Q: What does LAK ΔSCF on r2SCAN geometries give for a W atom (bonded to 1 H at 1.87 Å, 2 O at 2.03 to 2.08 Å and 6 W at 2.72 to 3.27 Å; bonded to the added H; in the electrode's outer plane that the polarization points away from) at interstitial H (0.9 Å outside the electrode's outer plane that the polarization points away from) in a stack of W(001)/orthorhombic Hf₀.₅Zr₀.₅O₂/W(001) stack with 6.0 extra O atoms per nm² (remark: atoms' shifts narrowly missed their lab check; one small model of the interface; the stack has a lower, rebuilt form)?
A: The core-level W 4f binding-energy shift (relative to the same atom without the defect) is 0.17 eV.